Simulation summary

Calculations on a pair made of F substituting for O and Si substituting for Hf in ferroelectric orthorhombic HfO2 with PBE0 yield a complex binding energy (isolated defects minus complex) for F_O^+ + Si_Hf^0 ⇌ (F_O-Si_Hf)^+ of 0.78 eV and a complex binding energy (isolated defects minus complex) for F_O^+ + Si_Hf^2- ⇌ (F_O-Si_Hf)^- of 0.78 eV.